Simulation summary

calcite CaCO3 (R-3c), -0.8% biaxial strain in the (0001) plane | DFT-PBEsol | calculated lowest direct bandgap 5.075 eV